Relaxed structures from a DFT study of these cases:
- an O vacancy with added S near the interface of amorphous HfO2 on amorphous InGaZnO4
- an O vacancy near the interface of amorphous HfO2 on amorphous InGaZnO4

They can include metastable forms and reference structures, such as a clean host or a free molecule. Learned potentials proposed many of the starting structures, and made any amorphous part.

A periodic cell (Ga20Hf40In20O160Zn20), relaxed in r2SCAN:
260
Lattice="11 0 0 0 11 0 0 0 26.3517" pbc="T T T"
O 7.942 1.08 0.012
O 6.078 8.406 0.077
In 1.75 9.319 0.225
O 5.231 0.09 0.407
O 4.427 5.658 0.394
O 3.449 8.232 0.639
Ga 0.807 4.358 0.688
O 10.271 5.54 0.723
Zn 5.218 2.039 0.976
In 9.585 2.127 0.957
O 0.252 7.894 1.151
O 7.67 9.811 1.492
Zn 6.991 7.525 1.589
O 7.165 5.453 1.743
In 4.86 9.579 1.761
O 0.762 10.253 1.843
In 1.851 1.053 1.873
O 1.813 5.41 1.914
In 9.712 9.518 1.911
Zn 7.29 0.632 2.02
O 0.693 2.848 1.951
O 3.613 2.197 2.107
Ga 9.013 5.514 2.147
In 3.698 6.546 2.155
O 6.603 2.417 2.313
O 8.78 7.455 2.318
O 9.206 3.675 2.646
Ga 0.732 6.812 2.581
O 9.257 0.87 2.724
O 3.239 10.525 2.693
Zn 2.882 3.808 2.809
O 5.347 7.778 2.756
Zn 6.237 4.181 2.99
O 2.105 7.804 3.245
O 5.844 10.892 3.313
O 4.482 4.838 3.387
Zn 4.288 1.055 3.623
O 10.447 5.932 3.604
Ga 1.765 9.655 3.553
In 0.036 3.813 3.821
Zn 8.232 2.401 3.917
O 10.375 9.239 3.95
O 1.26 0.615 4.052
O 1.938 4.026 4.505
In 9.142 7.564 4.566
In 10.238 0.31 4.659
In 5.827 7.313 4.729
Ga 6.883 10.432 4.715
O 7.516 6.054 4.755
O 6.819 3.312 4.947
O 7.361 8.723 4.894
O 3.91 6.605 5.168
O 8.21 0.615 5.336
O 3.857 1.977 5.311
O 10.158 2.596 5.274
O 2.564 9.579 5.28
In 3.7 4.501 5.502
In 2.215 0.624 5.993
Zn 5.61 2.146 6.035
Ga 7.24 4.755 6.018
Ga 3.124 8.006 6.018
O 5.891 0.051 6.189
O 0.204 10.607 6.436
O 9.904 7.484 6.529
O 4.882 8.415 6.745
Zn 0.386 8.709 6.841
Ga 10.774 3.09 6.961
O 5.649 5.031 6.978
Ga 7.518 0.513 7.217
O 1.876 7.502 7.217
O 0.207 4.828 7.346
O 8.509 4.788 7.335
O 1.206 1.91 7.409
Ga 4.943 10.088 7.491
O 3.195 4.331 7.586
O 6.692 2.119 7.699
Ga 9.834 6.065 7.669
Zn 5.746 6.953 7.696
O 3.295 10.845 7.754
Zn 1.835 5.721 7.948
O 8.742 10.411 7.976
In 10.605 0.305 8.327
O 9.708 2.294 8.285
Zn 2.474 2.714 8.579
Ga 4.747 4.482 8.748
O 7.307 7.26 8.773
O 6.198 10.538 8.757
In 7.88 3.444 8.878
O 0.768 9.502 8.871
O 4.639 6.368 9.225
Ga 2.495 10.147 9.283
O 10.361 6.721 9.386
In 7.803 9.161 9.36
O 4.206 2.744 9.514
Zn 5.736 1.356 9.56
O 6.286 4.412 9.925
O 2.178 5.928 9.872
O 3.874 9.004 9.854
Ga 0.097 8.292 10.139
O 1.417 3.231 10.237
O 9.248 4.24 10.233
O 2.126 0.569 10.351
O 10.247 0.579 10.43
In 10.489 2.661 10.425
Ga 3.349 7.241 10.38
O 7.473 1.973 10.451
In 6.403 6.449 10.571
O 9.462 8.942 10.727
Ga 9.659 5.84 10.924
O 1.677 8.211 11.148
O 4.909 0.623 11.202
Ga 1.614 4.82 11.18
O 6.532 8.877 11.171
Ga 4.927 9.822 11.208
In 3.278 2.016 11.446
Zn 0.74 0.142 11.616
O 8.146 6.452 11.694
In 8.576 0.78 11.842
Zn 6.534 3.066 11.82
O 4.626 6.707 11.891
O 0.16 5.615 11.993
O 2.936 4.056 12.202
O 10.045 2.295 12.546
In 8.326 8.419 12.494
O 3.938 9.252 12.795
O 0.368 1.728 12.895
Ga 4.125 5.207 12.939
O 7.037 1.557 13.049
Ga 2.062 8.545 12.976
O 5.657 4.129 13.102
O 1.078 10.117 13.13
O 8.757 10.356 13.283
O 2.962 1.261 13.37
O 2.332 6.651 13.436
Zn 5.288 7.936 13.543
O 10.05 7.716 13.681
Zn 10.409 9.622 14.047
Hf 0.211 6.087 14.11
O 7.07 7.972 14.055
Zn 3.885 10.696 14.093
O 10.318 4.384 14.246
Hf 1.433 1.243 14.726
O 4.267 5.44 14.819
Hf 6.988 0.942 14.884
O 1.638 8.406 14.953
Zn 8.243 6.998 15.202
Hf 5.774 4.183 15.28
O 7.526 5.065 15.254
O 4.633 8.16 15.407
O 5.392 10.712 15.432
O 5.455 2.209 15.47
Hf 3.023 6.974 15.476
O 8.334 2.316 15.606
O 0.01 10.758 15.555
O 2.663 10.856 15.743
O 1.473 5.633 15.779
O 2.679 2.401 15.938
Hf 9.284 4.155 15.903
O 9.957 6.238 15.921
O 0.119 2.255 16.027
O 8.091 10.701 16.008
Hf 9.569 0.923 16.594
Hf 1.225 9.51 16.722
Hf 4.221 1.076 16.759
Hf 5.893 9.094 16.827
O 7.546 7.772 16.893
O 5.515 4.401 17.299
O 2.336 7.749 17.291
O 10.658 8.279 17.297
O 10.786 4.285 17.416
Hf 0.424 6.371 17.41
Hf 1.554 3.17 17.479
O 8.303 4.724 17.797
O 4.48 10.149 17.928
O 5.14 7.579 17.991
O 5.774 1.462 18.051
O 9.896 10.583 18.097
Hf 6.72 6.061 18.194
O 9.219 2.068 18.273
Hf 8.826 8.752 18.312
O 3.323 2.23 18.351
O 1.925 10.352 18.352
O 1.97 5.037 18.478
O 7.104 9.897 18.483
O 0.801 1.973 18.899
Hf 3.473 8.548 19.005
Hf 5.183 3.254 19.133
Hf 9.697 3.918 19.172
O 10.526 6.042 19.255
O 7.987 7.172 19.312
Hf 9.895 0.742 19.726
O 5.724 5.297 19.712
O 1.639 7.774 19.736
Hf 6.34 0.368 19.792
Hf 2.49 0.815 19.804
O 9.912 8.662 20.064
O 6.812 2.536 20.167
Hf 1.399 5.761 20.317
O 4.538 1.279 20.392
O 8.472 4.841 20.399
O 3.096 9.954 20.539
O 4.271 7.639 20.638
O 0.547 0.116 20.712
O 8.238 0.086 20.672
O 0.338 4.138 20.731
O 4.11 3.822 20.759
O 9.573 2.427 20.859
Hf 9.247 6.677 20.915
Hf 0.675 9.053 21.087
O 2.224 2.044 21.447
O 6.033 10.009 21.432
Hf 4.676 5.726 21.565
Hf 7.646 3.574 21.779
O 0.164 6.965 21.761
O 2.558 5.915 21.936
O 7.936 7.826 21.892
Hf 0.358 2.476 21.955
Hf 4.202 9.222 22.232
Hf 4.144 2.355 22.307
O 6.507 5.211 22.261
Hf 7.936 9.784 22.36
O 2.1 8.675 22.554
O 10.106 9.524 22.569
O 4.014 0.233 22.815
O 6.205 2.462 22.837
O 8.922 5.503 22.784
O 5.09 7.397 23.056
O 4.162 4.295 23.178
O 8.763 2.897 23.36
Hf 1.556 6.937 23.418
O 0.523 0.92 23.45
Hf 7.245 6.718 23.537
O 0.483 3.542 23.571
O 8.531 0.098 23.951
O 7.229 8.802 24.062
O 3.275 2.15 24.291
Hf 10.4 10.449 24.382
O 6.139 0.36 24.53
Hf 9.64 4.504 24.459
O 3.992 9.271 24.477
Hf 7.289 2.078 24.615
O 0.112 6.064 24.579
O 2.977 6.316 24.674
Hf 4.143 0.254 24.841
O 5.916 5.869 24.865
O 0.642 8.656 24.877
Hf 1.204 2.051 25.016
Hf 3.945 4.332 25.138
O 8.546 6.418 25.143
Hf 4.6 7.421 25.282
O 8.132 3.729 25.633
O 5.537 3.068 25.693
Hf 7.278 10.05 25.745
Hf 10.191 7.327 25.849
O 10.69 3.274 25.896
O 9.308 9.259 25.869
O 10.844 0.753 25.959
O 2.208 3.712 25.995
O 2.401 0.387 26.068
Zn 6.673 4.828 26.339
